According to DFT-r2SCAN, tetragonal CdGa2GeAs4 [I-42m] has a shear modulus μ of 39 GPa and a Young's modulus of 97 GPa. According to DFT-r2SCAN, triclinic LiLa4Au2As8 [P1] has a mean atomic volume of 23.6 Å³ per atom. According to r2SCANh, monoclinic Bi8Ga15IrO36 [P2] has a theoretical band gap including spin-orbit coupling of 1.92 eV, a calculated density of 7.42 g cm⁻³ and a decomposition energy (negative if stable) of 7 meV per atom. At the r2SCAN, harmonic level, tetragonal BaSnAs2 [I4/mcm] shows a lowest Γ-point optical phonon frequency (r2SCAN, negative if imaginary) of 53 cm⁻¹, a highest Γ-point phonon frequency without LO-TO splitting (r2SCAN) of 218 cm⁻¹, a minimum r2SCAN phonon frequency at cell-doubling zone-boundary points (negative if imaginary) of 36 cm⁻¹, a largest imaginary phonon frequency (r2SCAN, given as negative, 0 if none) of 0 cm⁻¹, a maximum phonon energy ħω_max (r²SCAN) of 218 cm⁻¹ and an average phonon frequency (r2SCAN) of 122 cm⁻¹. At the DFT-r2SCAN level, tetragonal Na2Mg5HfTa4Ru4 [P4mm] shows a theoretical band gap of 0.00 eV. According to DFT-r2SCAN, the (10-12) surface of Sc2Zr3Si3 [P63/mcm] has a surface energy γ of 1.67 J/m2. At the r2SCAN+U level, rhombohedral Mg8FeMo15O32 [R-3m] shows a theoretical band gap including spin-orbit coupling of 1.40 eV. At the r2SCAN+rVV10 level, HgAl2GeAs4 [Pmn21] shows a heat of formation of -0.28 eV atom⁻¹. At the DFT-r2SCAN level, the (11-23) surface of Ti2TaB6 [R-3m] shows a surface energy γ of 2.73 J/m2. According to DFT-r2SCAN, Si33C31 [Pm] has a magnetic moment per atom of 0.00 Bohr magnetons per atom. At the r2SCAN+rVV10 level, hexagonal BaAuSb [P63/mmc] shows a magnetic moment per atom of 0.00 Bohr magnetons per atom. At the a search for hops corrected in HSE06 (with a learned potential, which alone relaxed some or all structures) level, hexagonal Li5AlF8 [P63mc] shows a HSE06 hybrid-functional 3D percolation barrier for lithium vacancy hopping of 0.78 eV. At the DFT-r2SCAN level, Ag7(SeO3)4 [P1] shows a theoretical band gap of 0.00 eV. At the DFT-r2SCAN level, the orthorhombic RbLaSiO4 (111) surface [Pnma] shows a surface energy γ of 0.77 J/m2. According to DFT-r2SCAN, rhombohedral Sm18Si4As17 [R-3m] has a surface energy γ of the lowest-energy face in its most stable termination of 0.87 J/m2, a WF of the most easily formed facet in its most stable termination of 4.90 eV and a plan-view Si share of the lowest-surface-energy plane of 83 %. At the r2SCAN+rVV10 level, the tetragonal Pt2CuAl (112) surface [I4/mmm] shows a surface energy γ of 1.98 J/m2.